{"formula": "WMo2Si6", "sg": "No. 69", "xc": "SevenNet-0 (machine-learned potential)", "bulk modulus [GPa]": 209}